Simulation summary

NbC in Fm-3m, Mn migration by the vacancy mechanism, on Nb's site, paired with a vacancy of Nb
functional: optB86b-vdW on r2SCAN geometries
remark: the same calculation in r2SCAN missed its lab check
activation energy of diffusion at a fixed vacancy concentration: 4.25 eV

titanium disilicide in Cmcm, vacancy-assisted Co migration, Ti-site substitution plus Ti vacancy, a < c < b cell convention
functional: RPBE on r2SCAN geometries
remark: the same calculation in r2SCAN missed its lab check; an upper bound; a lower path may be missing
activation energy of diffusion at a fixed vacancy concentration: 3.54 eV